Relaxed structures from a DFT study of Cl on O's site next to N on O's site in Al2O3 (R-3c)

They can include metastable forms and reference structures, such as a clean host or a free molecule. Learned potentials proposed many of the starting structures, and made any amorphous part.

A periodic cell (Al76ClNO112, charge +1, net moment 1 μB), relaxed in DD-r2SCAN (32.2% exact exchange):
190
Lattice="4.7188 10.8976 -4.2966 7.0782 -9.5354 -4.2966 -11.797 -1.3622 -4.2966" pbc="T T T"
O 1.595 0.166 -11.851
O -0.735 -1.479 -11.832
O -0.923 1.374 -11.833
Al -0.038 -0.008 -11.009
Al 2.177 1.603 -10.667
Al -0.034 -2.755 -10.53
Al -2.363 1.382 -10.507
O -1.646 -5.341 -9.671
O -3.808 -4.088 -9.67
O 0.905 -4.103 -9.665
O -1.652 -2.844 -9.673
O 0.65 -1.3 -9.674
O -3.988 -1.25 -9.655
O -1.466 0.003 -9.679
O 5.435 1.227 -9.675
O -3.991 1.259 -9.662
O 0.655 1.298 -9.72
O -1.651 2.852 -9.668
O 3.059 2.86 -9.693
O -3.812 4.096 -9.655
O 0.906 4.102 -9.677
O -1.645 5.349 -9.657
O 3.059 -2.877 -9.632
O 5.438 -1.239 -9.643
Cl 3.073 0 -9.596
Al -0.021 -5.455 -8.831
Al -4.723 -5.441 -8.834
Al -2.365 -1.371 -8.828
Al 7.107 -1.385 -8.833
Al -4.719 2.73 -8.826
Al 4.71 2.711 -8.835
Al -0.026 2.756 -8.824
Al -2.361 6.819 -8.822
Al 2.114 -1.667 -8.682
Al -4.758 -8.146 -8.393
Al -2.362 -4.075 -8.364
Al -0.069 0.028 -8.392
Al 9.433 -0.002 -8.363
Al 2.352 4.093 -8.356
Al -4.731 8.188 -8.357
Al 2.376 -4.213 -8.337
Al -4.71 0.005 -8.343
Al -2.374 4.101 -8.347
Al 4.829 -0.048 -8.208
O -3.108 -8.173 -7.595
O -0.936 -9.516 -7.532
O -5.455 -6.688 -7.523
O -0.731 -6.697 -7.524
O 1.435 -5.501 -7.508
O -3.288 -5.416 -7.526
O -5.447 -4.19 -7.512
O -0.732 -4.207 -7.514
O 4.003 -4.226 -7.506
O -3.081 -2.611 -7.52
O 6.363 -2.617 -7.518
O -5.625 -1.358 -7.51
O -0.917 -1.37 -7.521
O 3.82 -1.412 -7.468
O 8.533 -1.372 -7.525
O -3.076 -0.105 -7.517
N 1.584 -0.144 -7.48
O 6.418 -0.115 -7.481
O 4.016 1.45 -7.496
O -5.439 1.474 -7.514
O -0.745 1.494 -7.529
O 8.721 1.474 -7.519
O -3.279 2.732 -7.514
O 1.442 2.733 -7.524
O 6.167 2.709 -7.517
O -5.446 3.977 -7.515
O -0.732 3.989 -7.519
O 3.993 3.961 -7.527
O 8.708 3.979 -7.515
O -7.806 5.555 -7.524
O -3.091 5.577 -7.501
O 1.634 5.561 -7.523
O -5.636 6.822 -7.512
O -0.92 6.826 -7.508
O -3.084 8.095 -7.501
O 1.616 -2.782 -7.445
Al -2.253 9.567 -6.785
Al -7.087 -6.807 -6.676
Al 2.362 -6.838 -6.669
Al -2.358 -6.716 -6.693
Al 4.74 -2.762 -6.66
Al -4.712 -2.721 -6.685
Al 9.429 -2.734 -6.689
Al -7.077 1.37 -6.685
Al -2.364 1.371 -6.68
Al 7.106 1.378 -6.655
Al -4.732 5.445 -6.679
Al 4.717 5.44 -6.684
Al -0.003 5.455 -6.683
Al -0.026 -2.746 -6.649
Al 2.359 1.389 -6.64
Al 2.385 -9.533 -6.2
Al 0.012 -5.459 -6.198
Al 4.711 -5.463 -6.204
Al -4.739 -5.437 -6.208
Al -7.068 -1.36 -6.203
Al -2.355 -1.355 -6.209
Al 7.093 -1.365 -6.19
Al -9.446 2.729 -6.218
Al -4.721 2.716 -6.208
Al -0.002 2.726 -6.208
Al 4.733 2.722 -6.199
Al -2.368 6.814 -6.183
Al 2.365 6.805 -6.211
Al 7.076 6.815 -6.194
Al 2.428 -1.362 -6.131
O 3.082 -8.07 -5.363
O 0.908 -6.83 -5.364
O 5.623 -6.815 -5.377
O 3.075 -5.57 -5.365
O -1.636 -5.546 -5.373
O 7.783 -5.545 -5.393
O -8.717 -3.968 -5.356
O -3.994 -3.975 -5.37
O 5.44 -3.986 -5.368
O -6.161 -2.719 -5.359
O -1.441 -2.719 -5.365
O -8.711 -1.472 -5.373
O -3.986 -1.473 -5.377
O 0.745 -1.47 -5.381
O 5.454 -1.476 -5.358
O -6.352 0.109 -5.359
O -1.628 0.111 -5.373
O -8.523 1.37 -5.388
O -3.801 1.36 -5.371
O 0.918 1.37 -5.36
O 5.646 1.362 -5.361
O -6.358 2.612 -5.368
O -1.633 2.611 -5.371
O 3.091 2.616 -5.368
O -3.992 4.171 -5.361
O 0.722 4.196 -5.374
O 5.445 4.196 -5.371
O 3.275 5.444 -5.376
O -1.449 5.452 -5.365
O 0.727 6.694 -5.377
O 5.44 6.701 -5.367
O 3.082 8.281 -5.38
O 0.914 9.528 -5.37
O 0.711 -3.993 -5.34
O 3.285 -2.744 -5.337
O 3.111 0.119 -5.325
Al -9.438 0.006 -4.611
Al 4.717 -8.179 -4.533
Al -2.355 -4.082 -4.531
Al 2.357 -4.103 -4.517
Al -4.702 0.001 -4.543
Al 0.006 -0.001 -4.537
Al 4.743 0.001 -4.511
Al -2.342 4.073 -4.532
Al 2.361 4.087 -4.539
Al 4.716 8.174 -4.547
Al -4.698 -2.741 -4.075
Al -7.074 1.373 -4.066
Al -2.352 1.357 -4.058
Al 0.001 5.441 -4.061
Al 4.718 5.447 -4.062
Al 2.353 -6.817 -4.049
Al 0.005 -2.733 -4.042
Al 4.716 -2.727 -4.04
Al 2.373 1.36 -4.039
O 1.635 -5.346 -3.214
O -0.914 -4.093 -3.218
O 3.8 -4.088 -3.208
O -3.075 -2.837 -3.226
O 1.638 -2.836 -3.212
O -5.388 -1.255 -3.244
O -0.714 -1.255 -3.226
O 4.004 -1.252 -3.207
O -3.262 0 -3.22
O 1.451 -0.002 -3.218
O -5.443 1.233 -3.214
O -0.719 1.248 -3.228
O 4.007 1.256 -3.206
O -3.083 2.82 -3.217
O 1.641 2.836 -3.226
O -0.914 4.079 -3.231
O 3.806 4.09 -3.227
O 1.636 5.336 -3.231
Al -2.35 -1.368 -2.392
Al 2.364 -1.364 -2.383
Al 0.001 2.725 -2.406
Al -0.003 0.001 -1.917
O 0.914 -1.356 -1.072
O -1.638 -0.113 -1.079
O 0.717 1.485 -1.096

A periodic cell (Al76ClNO112), relaxed in DD-r2SCAN (32.2% exact exchange):
190
Lattice="4.7188 10.8976 -4.2966 7.0782 -9.5354 -4.2966 -11.797 -1.3622 -4.2966" pbc="T T T"
O -0.721 -1.456 -11.819
O 1.633 0.113 -11.816
O -0.93 1.373 -11.789
Al -0.002 0.003 -10.976
Al 0.003 -2.718 -10.506
Al -2.36 1.367 -10.481
Al 2.366 1.364 -10.502
O -3.801 -4.074 -9.654
O 0.922 -4.081 -9.666
O -1.633 -2.81 -9.667
O 3.091 -2.838 -9.672
O -3.988 -1.251 -9.668
O 5.448 -1.256 -9.674
O 0.725 -1.249 -9.673
O -1.442 0.006 -9.659
O 3.276 -0.006 -9.679
O 5.442 1.246 -9.677
O -3.99 1.251 -9.659
O 0.727 1.254 -9.665
O -1.634 2.839 -9.654
O 3.083 2.838 -9.667
O -3.798 4.089 -9.657
O 0.915 4.092 -9.665
O -1.635 5.342 -9.656
O -1.621 -5.268 -9.609
Al 2.365 -1.365 -8.852
Al -4.716 -5.441 -8.825
Al 0.024 -5.441 -8.815
Al -2.354 -1.355 -8.829
Al 7.083 -1.367 -8.836
Al -4.719 2.726 -8.827
Al 0.004 2.73 -8.828
Al 4.719 2.718 -8.838
Al -2.357 6.813 -8.827
Al 2.36 -4.087 -8.361
Al -4.699 0.009 -8.352
Al 0.003 0 -8.358
Al 4.731 -0.013 -8.372
Al 9.441 0.002 -8.358
Al 2.367 4.1 -8.361
Al -4.719 8.176 -8.353
Al -4.716 -8.16 -8.277
Al -2.353 -4.07 -8.34
Al -2.352 4.088 -8.341
O 4.011 1.461 -7.554
O -0.918 -9.538 -7.517
O -3.085 -8.283 -7.494
O -5.451 -6.694 -7.491
O -0.722 -6.693 -7.514
O -3.273 -5.443 -7.51
O 1.448 -5.442 -7.511
O -5.442 -4.199 -7.515
O -0.716 -4.185 -7.503
O 3.983 -4.187 -7.512
O -3.077 -2.607 -7.512
O 1.635 -2.618 -7.528
O 6.358 -2.615 -7.524
O -5.608 -1.373 -7.528
O -0.908 -1.356 -7.517
O 3.814 -1.382 -7.544
O 8.525 -1.35 -7.522
O -3.07 -0.107 -7.516
O 1.651 -0.121 -7.544
O 6.358 -0.115 -7.521
O -5.415 1.469 -7.516
O -0.712 1.474 -7.515
O 8.712 1.468 -7.511
O -3.256 2.726 -7.509
O 1.449 2.729 -7.535
O 6.166 2.716 -7.523
O -5.403 3.985 -7.514
O -0.712 3.976 -7.507
O 3.999 3.978 -7.523
O 8.69 3.973 -7.492
O -7.798 5.596 -7.518
O -3.07 5.562 -7.511
O 1.637 5.57 -7.533
O -5.625 6.818 -7.514
O -0.908 6.812 -7.516
O -3.081 8.063 -7.524
Al 2.375 1.365 -6.765
Al -7.089 -6.812 -6.664
Al -2.353 -6.803 -6.677
Al 2.337 -6.824 -6.68
Al -4.714 -2.728 -6.68
Al -0.003 -2.72 -6.681
Al 4.732 -2.716 -6.688
Al 9.442 -2.698 -6.685
Al -7.099 1.387 -6.742
Al -2.349 1.368 -6.681
Al 7.08 1.356 -6.68
Al -4.707 5.455 -6.682
Al 0.014 5.451 -6.677
Al 4.724 5.463 -6.677
Al -2.362 9.535 -6.693
Al 2.351 -9.539 -6.213
Al -4.721 -5.446 -6.199
Al -0.001 -5.442 -6.202
Al 4.635 -5.396 -6.194
Al -7.081 -1.362 -6.212
Al -2.363 -1.358 -6.209
Al 2.363 -1.405 -6.245
Al 7.096 -1.365 -6.215
Al -4.723 2.725 -6.203
Al 0.024 2.718 -6.204
Al 4.74 2.724 -6.216
Al -2.347 6.805 -6.206
Al 2.357 6.845 -6.234
Al 7.078 6.804 -6.195
Al -9.332 2.838 -6.142
O 3.064 -8.066 -5.364
O 0.904 -6.812 -5.37
O -1.636 -5.553 -5.372
O 3.046 -5.553 -5.36
O -8.712 -3.977 -5.368
O -3.996 -3.97 -5.371
O 0.721 -3.972 -5.368
O 5.434 -3.975 -5.361
O -6.166 -2.723 -5.373
O -1.448 -2.714 -5.373
O 3.276 -2.738 -5.374
O -8.73 -1.467 -5.381
O -4 -1.468 -5.373
O 0.729 -1.481 -5.381
O 5.467 -1.495 -5.379
O 3.168 0.024 -5.445
O -6.365 0.111 -5.389
O -1.641 0.109 -5.367
O 0.939 1.29 -5.418
O -3.802 1.363 -5.366
O 5.65 1.355 -5.379
O -1.614 2.608 -5.352
O 3.091 2.556 -5.434
O -3.987 4.196 -5.361
O 0.767 4.2 -5.372
O 5.463 4.202 -5.398
O -1.432 5.439 -5.358
O 3.295 5.518 -5.442
O 0.729 6.706 -5.38
O 5.456 6.708 -5.359
O 3.083 8.3 -5.377
O 0.908 9.536 -5.374
O 5.518 -6.773 -5.292
O 7.777 -5.565 -5.338
O -8.545 1.362 -5.326
O -6.341 2.618 -5.343
Al 2.504 4.173 -4.623
Al 4.676 -8.188 -4.493
Al -2.356 -4.079 -4.543
Al 2.345 -4.081 -4.52
Al -9.457 0.002 -4.525
Al -4.738 0 -4.543
Al -0.015 -0.021 -4.54
Al 4.806 -0.04 -4.542
Al -2.358 4.081 -4.528
Al 4.719 8.168 -4.532
Al 2.488 1.099 -4.229
Al -4.722 -2.722 -4.061
Al 0.002 -2.725 -4.063
Al 4.717 -2.744 -4.055
Al -7.09 1.363 -4.078
Al -2.39 1.353 -4.062
Al 2.344 -6.807 -4.049
Al 0.011 5.441 -4.045
Al 4.735 5.441 -4.004
O 1.451 -0.058 -3.258
O 4.018 1.191 -3.26
O 1.633 -5.333 -3.22
O -0.91 -4.072 -3.242
O 3.802 -4.094 -3.215
O -3.084 -2.823 -3.229
O 1.636 -2.841 -3.22
O -5.449 -1.255 -3.231
O -0.729 -1.254 -3.223
O 4.005 -1.273 -3.226
O -3.291 -0.004 -3.223
O -5.453 1.245 -3.224
O -0.788 1.225 -3.18
Cl 1.526 2.688 -3.228
O -3.099 2.834 -3.211
O -0.959 4.088 -3.187
N 3.77 4.1 -3.233
O 1.602 5.382 -3.194
Al -2.371 -1.352 -2.385
Al 2.366 -1.386 -2.378
Al -0.299 2.699 -2.213
Al -0.016 -0.024 -1.899
O 0.913 -1.366 -1.075
O -1.654 -0.103 -1.063
O 0.645 1.459 -1.023

A periodic cell (Al76ClNO112, charge +1, net moment 1 μB), relaxed in r2SCAN:
190
Lattice="4.7594 10.9914 -4.332 7.1392 -9.6175 -4.332 -11.8986 -1.3739 -4.332" pbc="T T T"
O -0.741 -1.491 -11.929
O 1.609 0.167 -11.948
O -0.931 1.386 -11.93
Al -0.038 -0.008 -11.1
Al 2.197 1.615 -10.752
Al -0.034 -2.779 -10.614
Al -2.383 1.394 -10.591
O -1.661 -5.387 -9.751
O -1.666 -2.868 -9.753
O 0.656 -1.311 -9.754
O -1.476 0.004 -9.757
O 5.482 1.238 -9.755
O 0.662 1.309 -9.799
O 3.086 2.884 -9.772
O 0.914 4.138 -9.756
O -3.84 -4.123 -9.749
O 0.912 -4.14 -9.747
O 3.085 -2.901 -9.712
O -4.022 -1.26 -9.735
O 5.485 -1.249 -9.722
Cl 3.102 0 -9.674
O -4.026 1.27 -9.741
O -1.666 2.877 -9.748
O -3.845 4.131 -9.734
O -1.66 5.395 -9.737
Al -4.763 -5.488 -8.909
Al -0.021 -5.502 -8.906
Al -2.384 -1.381 -8.903
Al 7.168 -1.397 -8.907
Al 4.751 2.735 -8.91
Al -4.76 2.754 -8.901
Al -0.026 2.779 -8.899
Al -2.381 6.877 -8.897
Al 2.132 -1.678 -8.753
Al -4.799 -8.216 -8.46
Al -0.064 0.028 -8.454
Al 2.397 -4.248 -8.405
Al -2.382 -4.11 -8.431
Al -4.751 0.005 -8.41
Al 9.514 -0.002 -8.43
Al -2.395 4.136 -8.414
Al 2.372 4.127 -8.422
Al -4.772 8.258 -8.424
Al 4.87 -0.049 -8.274
O -3.135 -8.245 -7.656
O -0.944 -9.598 -7.593
O -0.737 -6.754 -7.586
O -5.502 -6.745 -7.585
O -3.316 -5.463 -7.588
O 1.447 -5.548 -7.57
O 4.037 -4.263 -7.568
O -5.494 -4.226 -7.574
O -0.738 -4.244 -7.576
O -3.107 -2.634 -7.582
O 6.418 -2.64 -7.58
O -5.673 -1.369 -7.571
O -0.925 -1.382 -7.582
O 8.606 -1.383 -7.587
O -3.102 -0.106 -7.578
O -5.486 1.487 -7.576
O -0.751 1.507 -7.591
O 4.051 1.462 -7.558
O 8.796 1.486 -7.581
O 6.22 2.733 -7.579
O -3.307 2.756 -7.575
O 1.454 2.756 -7.586
O -5.493 4.011 -7.577
O -0.738 4.024 -7.581
O 4.027 3.995 -7.589
O 8.783 4.013 -7.577
O -7.874 5.603 -7.586
O -3.118 5.626 -7.563
O 1.647 5.609 -7.585
O -5.685 6.88 -7.575
O -0.928 6.885 -7.57
O -3.112 8.165 -7.561
O 1.63 -2.807 -7.508
O 3.855 -1.423 -7.529
N 1.601 -0.148 -7.54
O 6.473 -0.116 -7.542
Al -2.272 9.65 -6.842
Al -7.148 -6.865 -6.733
Al 2.383 -6.897 -6.726
Al -2.379 -6.774 -6.75
Al -0.026 -2.77 -6.707
Al 4.781 -2.786 -6.717
Al 9.51 -2.758 -6.746
Al -4.753 -2.744 -6.742
Al -7.138 1.382 -6.742
Al -2.384 1.382 -6.737
Al 2.377 1.396 -6.701
Al 7.168 1.39 -6.712
Al -4.774 5.492 -6.736
Al -0.003 5.502 -6.74
Al 4.758 5.486 -6.741
Al -4.78 -5.484 -6.257
Al 4.752 -5.51 -6.253
Al -7.129 -1.372 -6.252
Al -2.376 -1.366 -6.258
Al -4.762 2.739 -6.257
Al -9.527 2.753 -6.267
Al -0.002 2.75 -6.258
Al 2.385 6.863 -6.26
Al 2.406 -9.615 -6.249
Al 0.012 -5.505 -6.247
Al 2.449 -1.368 -6.183
Al 7.154 -1.376 -6.238
Al 4.772 2.745 -6.248
Al -2.39 6.873 -6.232
Al 7.137 6.873 -6.243
O 3.109 -8.139 -5.407
O 0.917 -6.888 -5.408
O 5.672 -6.874 -5.421
O -1.65 -5.594 -5.418
O 3.101 -5.618 -5.409
O 7.851 -5.593 -5.437
O -8.792 -4.001 -5.4
O -4.029 -4.009 -5.414
O 0.717 -4.027 -5.384
O 5.487 -4.02 -5.412
O 3.312 -2.766 -5.381
O -6.215 -2.742 -5.403
O -1.453 -2.742 -5.409
O -8.787 -1.485 -5.417
O -4.021 -1.486 -5.421
O 0.751 -1.481 -5.428
O 5.501 -1.489 -5.401
O -6.407 0.11 -5.403
O -1.643 0.112 -5.417
O 3.138 0.121 -5.367
O -8.597 1.382 -5.431
O -3.834 1.372 -5.415
O 0.925 1.38 -5.406
O 5.695 1.374 -5.404
O -6.413 2.634 -5.412
O -1.647 2.633 -5.415
O 3.116 2.638 -5.413
O -4.027 4.208 -5.404
O 0.727 4.233 -5.419
O 5.491 4.232 -5.415
O -1.462 5.499 -5.409
O 3.303 5.49 -5.421
O 0.733 6.751 -5.421
O 5.486 6.759 -5.412
O 3.109 8.352 -5.424
O 0.922 9.611 -5.414
Al -9.519 0.006 -4.651
Al 4.758 -8.249 -4.572
Al -2.376 -4.118 -4.57
Al 2.377 -4.137 -4.557
Al -4.743 0.001 -4.583
Al 0.006 0 -4.576
Al 4.785 0.001 -4.55
Al -2.362 4.108 -4.571
Al 2.381 4.121 -4.579
Al 4.757 8.245 -4.587
Al 2.374 -6.875 -4.08
Al -4.739 -2.765 -4.107
Al 0.004 -2.759 -4.072
Al 4.756 -2.75 -4.072
Al -7.135 1.385 -4.097
Al -2.373 1.369 -4.09
Al 2.394 1.371 -4.071
Al 0.001 5.488 -4.092
Al 4.758 5.494 -4.093
O -3.102 -2.862 -3.253
O -5.435 -1.266 -3.271
O -0.72 -1.266 -3.254
O -0.725 1.259 -3.254
O 1.655 2.859 -3.254
O -0.922 4.114 -3.257
O 3.838 4.125 -3.253
O 1.65 5.382 -3.257
O 1.649 -5.391 -3.24
O -0.923 -4.129 -3.245
O 3.832 -4.123 -3.235
O 1.651 -2.859 -3.239
O 4.039 -1.263 -3.233
O -3.29 -0.001 -3.247
O 1.463 -0.001 -3.245
O -5.49 1.244 -3.241
O 4.042 1.266 -3.232
O -3.109 2.844 -3.243
Al -2.37 -1.379 -2.414
Al 2.384 -1.376 -2.406
Al 0.001 2.748 -2.428
Al -0.003 0.001 -1.931
O 0.922 -1.367 -1.081
O -1.652 -0.114 -1.088
O 0.723 1.498 -1.104
